With PBE, we obtain for Zr4TiPb3 (Cmcm) a theoretical density of 9.22 g/cm3, a cohesive energy of 5.04 eV per atom and a N(EF) of 0.78 per eV per atom. Calculations on potassium aurate(III) (KAuO2) (Immm) with r²SCAN+rVV10 yield a theoretical density of 6.16 g/cm3, an E_compound − E_competing phases of 35 meV/atom and a cohesive energy of 3.51 eV per atom. When KAuO2 (Pmmm) is measured, the density is 7.06 g/cm³ (X-ray powder diffraction). Calculations on Co4Cr3N2 (P63/mmc) with PBE yield a theoretical density of 7.90 g/cm3, an E_compound − E_competing phases of 44 meV/atom, a cohesive energy of 4.98 eV per atom and a N(EF) of 0.91 per eV per atom. Calculations on PdCrP (Pnma) with PBE yield a theoretical density of 7.45 g/cm3, an E_compound − E_competing phases of 113 meV/atom, a cohesive energy of 4.14 eV per atom and a N(EF) of 0.18 per eV per atom. Calculations on lithium vanadium oxyfluoride (Li2VO2F) (C2/m) with r²SCAN+U yield a theoretical density of 3.67 g/cm3 and an E_compound − E_competing phases of 51 meV/atom. With PBE, we obtain for PdBaGe (P213) a theoretical density of 6.53 g/cm3, an E_compound − E_competing phases of -92 meV/atom, a cohesive energy of 3.87 eV per atom and a N(EF) of 0.24 per eV per atom. With r2SCAN, we obtain for SrNiPd4Sb3 (Cmc21) (no spin) a theoretical density of 8.42 g/cm3, a cohesive energy of 3.97 eV per atom and a N(EF) of 0.37 per eV per atom. Calculations on Zr6O (R-3) with r2SCAN yield a theoretical density of 6.54 g/cm3, an E_compound − E_competing phases of -5 meV/atom, a cohesive energy of 6.16 eV per atom and a N(EF) of 0.41 per eV per atom.